At the DFT-PBEsol level, TaZrCrRu (No. 99) (lattice fixed to that of TaNbCrRu) shows a net spin moment of 0.10 μ_B/atom.
According to DFT (r2SCAN), La₃MnN (No. 123) (remark: doubtful) has a net spin moment of 0.65 μ_B/atom.
According to r2SCAN+SOC, CuPtF6 (R-3) has a net spin moment of 0.12 μ_B/atom.
At the hybrid DFT (HSE06) level, MnPtO₃ (No. 148) shows a net spin moment of 0.00 μ_B/atom.
According to MS0, FeF4 (Cmmm) (+1.5% uniaxial strain along [100], other dimensions held) (remark: not the ground state) has a net spin moment of 0.00 μ_B/atom.
According to optB86b-vdW, VCrNi₁₀ (No. 12) has a net spin moment of 0.14 μ_B/atom.
According to WC, TiIrCoAl (F-43m) (at 16 GPa) has a net spin moment of 0.24 μ_B/atom.
At the DFT (r2SCAN) level, CoAlGe (No. 129) (-1% isotropic strain within the (110) plane) shows a net spin moment of 0.19 μ_B/atom.